B2Ca2Rh5Sn (space group P4/mbm) by r²SCAN → formation energy per atom -0.7 eV/atom
Ca8Mg2Zn (space group C2/m) by r²SCAN → Re(ε) at 633 nm -8.4, absorptive part ε2 of the complex permittivity for 633 nm light 5.5
CoCuMnO4 (space group P4122) by HSE → magnitude of the largest Mn magnetic moment within atomic spheres 2.91 μ_B, magnitude of the largest Cu magnetic moment within atomic spheres 0.16 μ_B
SrLaMnFeO6 (space group Cm) by r2SCAN+U → 300 K effective density of valence-band states NV 5.5e+19 cm⁻³, VB1–VB2 splitting in the spin channel of the VBM 0.00 eV, splitting between the highest spin-up and highest spin-down valence states 0.44 eV
C16H6O10Ti2 (space group I4122) by r2SCAN+rVV10 → elastic stiffness C11 44.1 GPa, elastic stiffness C12 42.5 GPa, elastic stiffness C13 17.2 GPa, elastic stiffness C33 129 GPa, elastic stiffness C44 22.9 GPa, elastic stiffness C66 21.1 GPa
gamma-calcium metaphosphate (space group Cc) by r²SCAN → electron density-of-states effective mass 0.55 m_0, effective DOS Nc (T = 300 K) 1e+19 cm⁻³, energy separation to the next conduction band 0.89 eV, hole mass 18 m_0, hole density-of-states effective mass 11 m_0, 300 K effective density of valence-band states NV 9.2e+20 cm⁻³
Ba2CeThO6 (space group P21/c) by r²SCAN → r2SCAN band gap without spin-orbit coupling 2.40 eV
As2FeO8Tl (space group I-4m2) by r2SCAN+U → n(As 4s) per atom summed over filled states 0.5, normalized first moment of the occupied As 4s projected density of states about the VBM -8.32 eV, n(As 4p) per atom summed over filled states 1.2, normalized first moment of the occupied As 4p projected density of states about the VBM -4.39 eV, n(O 2p) per atom summed over filled states 5.0, normalized first moment of the occupied O 2p projected density of states about the VBM -2.26 eV